r2SCAN run on K2CdSnS4 [C2], +0.8% uniaxial strain along [010] finished: lowest optical phonon at the zone centre (negative if imaginary) = 60.36 cm⁻¹, mean electronic relative permittivity = 4.188, long-wavelength refractive index (mean over directions) = 2.047
r2SCAN+D3(BJ) run on HfTe2 [R-3m] (remark: without LO-TO splitting) finished: highest zone-center phonon = 189 cm⁻¹
HSE06 run on In2AlNP2 [I-4m2] (remark: without LO-TO splitting) finished: highest zone-center phonon = 492 cm⁻¹
HSE06 run on Al8P4As3Sb [P3m1], under uniaxial strain of -1.5% in the [11-20] direction finished: calculated band gap = 0.74 eV